compound, symmetry, case, method, result
Sc2InAl2N5, C2/m, -, DFT-LDA, heat of formation -1.51 eV atom⁻¹
CdHgZn₂Se₄ (cadmium mercury zinc selenide), "Cm, No. 8", -2% [100] uniaxial strain, HSE06 hybrid DFT, calculated lowest direct bandgap 1.277 eV; strain energy per atom 1.917 meV per atom; applied uniaxial stress (σ > 0 for tension) -1.161 GPa